Calculated properties

DFT (r2SCAN) predicts that the (11-20) surface of trigonal BaSi2 (space group P-3m1) (6.1 Å film) has a work function of 3.10 eV. DFT (PBE) predicts that Si7GeC3Sn3 (space group No. 8) has a volume of 18.5 Å³ per atom. DFT (PBEsol) gives InAl4P2As3(11-20) (space group No. 160) (film thickness 8.0 Å) an electron affinity of 4.28 eV. DFT (PBE) predicts that a nitrogen-on-carbon substitution (next to 4 Nb and 2 Ta) in Ta2NbC3 (space group No. 139) (substituted fraction x = 1/15) has a lattice constant a of 3.165 Å, a lattice constant c of 13.44 Å, a mean distance from the doped site to its 6 nearest neighbours of 2.279 Å and a change in volume per atom of -0.217 %. DFT (r2SCAN) predicts that tetragonal hafnia(100) (film thickness 8.9 Å) (remark: doubtful) has a shortest distance between two atoms of 1.993 Å. hybrid DFT (HSE06) predicts that a (0001)-cut slab of antimony (Sb) (roughly 15 Å in thickness, outermost Sb sites occupied by Ge) has a calculated band gap of 0.00 eV. PET-OMat-S+D3(BJ) (machine-learned potential) gives an arsenic-on-sulfur substitution (next to 3 Cr) in WCrS2Se2 (space group No. 156) ((0001)-oriented, in-plane biaxial strain of -2%, 1 of 8 sites doped) a substitution energy of 1.49 eV. DFT (LDA) gives a neutral niobium-on-tungsten antisite (site 2 of 2) in Nb2W2Se5Te3 (space group No. 156) (relative to the pure elements, supercell of 36 atoms) (remark: doubtful: it includes the strain energy of another functional's geometry) a defect formation energy of -1.26 eV. DFT (PBEsol) gives a neutral phosphorus vacancy (site 1 of 6) in InGa3B2P6 (space group No. 156) (36-atom host supercell) a mean outward shift of the defect site's first shell of neighbours of 0.415 Å and a largest shift of a host atom of 0.665 Å. DFT (PBE) predicts that Ni substituting for Cu in MgCu2 (space group Fd-3m) (1 in 16) has a lattice constant a of 7.036 Å, a mean distance from the doped site to its 6 nearest neighbours of 2.479 Å and a change in volume per atom of -0.587 %. DFT (PBE) gives fcc gold(111) (film thickness 12.0 Å) a density of states within about 0.2 eV of the Fermi level of 0.311 states/eV per atom. DFT (PBEsol) predicts that CoCu(11-20) (space group No. 187) (film thickness 4.9 Å) has a mean distance to the nearest neighbour of 2.349 Å, a distance between the film's outermost nuclei of 3.659 Å and a shortest distance between two atoms of 2.297 Å. MACE-MPA-0 (machine-learned potential) predicts that a neutral antimony-on-vanadium antisite in SbVC2 (space group No. 160) (relative to the pure elements, supercell of 28 atoms) (remark: doubtful: it relaxed to a cell whose proportions differ from the given one's by over 8%) has a defect formation energy of 1.79 eV. PET-MAD-S 1.6+D3(BJ) (machine-learned potential) predicts that the neutral hydrogen interstitial in ordered Si0.125Ge0.875 (space group No. 35) ((110) biaxial strain ε = -1%, 32-atom cell, Si-rich limit) has a defect formation energy of 1.25 eV. HSE06@PBE gives InGa5N6(10-10) (space group No. 157) (film thickness 14.6 Å) a calculated smallest direct gap of 2.639 eV. r²SCAN+D3(BJ) gives an ultrathin sheet of ZnSiCS (space group No. 160) (thickness of 3 layers) a density of states within about 0.2 eV of the Fermi level of 0.177 states/eV per atom.